Calculated properties

[HSE06 on r²SCAN geometries] amorphous In-Ga-Zn-O (In:Ga:Zn = 1:3:2), O atom (bonded to 1 In and 2 Zn; 3.06 Å from the defect) at an O vacancy holding one H (charge +1; as H on metal; the missing O was bonded to 2 In, 1 Ga and 1 Zn; nearest metals In at 2.0 Å, Zn at 2.1 Å, In at 2.4 Å, Ga at 3.0 Å and Ga at 3.3 Å) (remark: such values missed their lab check; a learned potential made the glass): ¹⁷O quadrupole coupling C_Q (eQV_zz/h) = 6.15 MHz
[HSE06 on r²SCAN geometries] amorphous In-Ga-Zn-O (In:Ga:Zn = 5:1:3), O atom (bonded to 1 In and 3 Zn; 2.97 Å from the defect) at an O vacancy holding one H (charge -1; as H on metal; the missing O was bonded to 2 In, 1 Ga and 1 Zn; nearest metals Ga at 1.8 Å, In at 2.1 Å, In at 2.2 Å, Zn at 2.2 Å and In at 3.5 Å) (remark: such values missed their lab check; a learned potential made the glass; it may ionize in a larger cell; metals trap two of the electrons, and in HSE06 such forms are almost never as stable as charge +1; the sign means little, as η is near 1): ¹⁷O quadrupole coupling C_Q (eQV_zz/h) = -2.79 MHz
[HSE06 on r²SCAN geometries] amorphous In-Zn-O with In:Zn = 1:2, O atom (bonded to 1 In and 3 Zn; 3.75 Å from the defect) at interstitial H (charge +1; as a hydroxyl; nearest metals Zn at 2.4 Å, Zn at 2.4 Å, Zn at 2.5 Å, Zn at 2.6 Å and In at 2.6 Å) (remark: such values missed their lab check; a learned potential made the glass; the sign means little, as η is near 1): ¹⁷O quadrupole coupling C_Q (eQV_zz/h) = 2.81 MHz
[r2SCAN] amorphous In-Ga-O with In:Ga = 2:1, O atom (bonded to 3 In; 3.61 Å from the defect) at an O vacancy with one H 4.4 Å away (charge +1; as H on metal; the missing O was bonded to 1 In and 2 Ga; the metals nearest to the vacant site are Ga at 2.1 Å, Ga at 2.5 Å, In at 2.7 Å, In at 3.1 Å and Ga at 3.2 Å) (remark: such values missed their lab check; a learned potential made the glass): ¹⁷O quadrupole coupling C_Q (eQV_zz/h) = 4.32 MHz, quadrupolar asymmetry = 0.62
[HSE06 on r²SCAN geometries] amorphous In-Zn-O with In:Zn = 1:3, O atom (bonded to 1 In and 3 Zn; 3.54 Å from the defect) at an O vacancy holding one H (charge -1; as H on metal; the missing O was bonded to 1 In and 3 Zn; nearest metals In at 1.5 Å, Zn at 1.8 Å, Zn at 1.9 Å, Zn at 2.2 Å and In at 3.3 Å) (remark: such values missed their lab check; a learned potential made the glass; it may ionize in a larger cell; metals trap two of the electrons, and in HSE06 such forms are almost never as stable as charge +1): ¹⁷O quadrupole coupling C_Q (eQV_zz/h) = -1.63 MHz
[r2SCAN] amorphous Ga-Zn-O with Ga:Zn = 1:5, O atom (bonded to 4 Zn; 3.28 Å from the defect) at an O vacancy holding one H (charge +1; as H on metal; the missing O was bonded to 1 Ga and 2 Zn; nearest metals Ga at 1.8 Å, Zn at 1.9 Å, Zn at 2.4 Å, Zn at 3.3 Å and Zn at 3.6 Å) (remark: such values missed their lab check; a learned potential made the glass): ¹⁷O quadrupole coupling C_Q (eQV_zz/h) = 2.60 MHz, quadrupolar asymmetry = 0.41
[HSE06 on r²SCAN geometries] amorphous In-Ga-Zn oxide (In:Ga:Zn = 1:2:1), O atom (bonded to 2 In and 2 Ga at 1.97 to 2.46 Å), defect-free, quenched sample 7 (remark: such values missed their lab check; a learned potential made the glass): ¹⁷O quadrupole coupling C_Q (eQV_zz/h) = -2.15 MHz
[r2SCAN] amorphous In-Ga-O with In:Ga = 1:2, O atom (neighbours Ga at 1.81 Å (which has 4 O), In at 2.08 Å (5 O), In at 2.26 Å (5 O); 2.54 Å from the defect) at an O vacancy (charge 0; the missing O was bonded to 2 In and 1 Ga; nearest metals Ga at 1.5 Å, In at 1.8 Å, In at 2.3 Å, Ga at 3.4 Å and Ga at 3.4 Å) (remark: such values missed their lab check; a learned potential made the glass): ¹⁷O quadrupole coupling C_Q (eQV_zz/h) = 6.23 MHz, quadrupolar asymmetry = 0.37
[HSE06 on r²SCAN geometries] amorphous In-Ga-Zn-O (In:Ga:Zn = 2:3:1), O atom (bonded to 2 In and 1 Ga at 1.84 to 2.15 Å), defect-free, quenched sample 7 (remark: such values missed their lab check; a learned potential made the glass): ¹⁷O quadrupole coupling C_Q (eQV_zz/h) = 5.26 MHz
[HSE06 on r²SCAN geometries] amorphous InGaZnO4, O atom (bonded to 2 In and 1 Zn; 3.35 Å from the defect) at an O vacancy holding one H (charge -1; as H on metal; the missing O was bonded to 2 In and 2 Zn; nearest metals Zn at 1.8 Å, Zn at 2.0 Å, In at 2.1 Å, In at 2.6 Å and Zn at 3.8 Å) (remark: such values missed their lab check; a learned potential made the glass; it may ionize in a larger cell; metals trap two of the electrons, and in HSE06 such forms are almost never as stable as charge +1): ¹⁷O quadrupole coupling C_Q (eQV_zz/h) = 2.78 MHz
[LAK on r²SCAN geometries] amorphous Ga2O3, O atom (bonded to 3 Ga; 3.65 Å from the defect) at an O vacancy (charge 0; the missing O was bonded to 3 Ga; nearest metals Ga at 1.7 Å, Ga at 1.7 Å, Ga at 2.1 Å, Ga at 3.1 Å and Ga at 3.2 Å) (remark: such values missed their lab check; a learned potential made the glass): ¹⁷O quadrupole coupling C_Q (eQV_zz/h) = 4.52 MHz
[LAK on r²SCAN geometries] amorphous In-Ga-Zn oxide (In:Ga:Zn = 1:3:6), O atom (bonded to 1 Ga and 3 Zn; to 1 Ga and 2 Zn without the defect; 2.61 Å from the defect) at an O vacancy (charge +2; the missing O was bonded to 1 In and 3 Zn; nearest metals Zn at 2.2 Å, Zn at 2.2 Å, Zn at 2.3 Å, In at 2.4 Å and Zn at 3.0 Å) (remark: such values missed their lab check; a learned potential made the glass; includes a lasting rearrangement of the glass; the sign means little, as η is near 1): ¹⁷O quadrupole coupling C_Q (eQV_zz/h) = -3.75 MHz